First-principles data

DFT-PBE predicts that Au₂MnBa (P4/mmm) (+1% (110) biaxial strain) has a magnetic moment of 1.0 Bohr magnetons per atom.
DFT-PBEsol gives ScInN₂ (P-4m2) (-0.5% (001) biaxial strain) an atomic volume of 15 A^3/atom.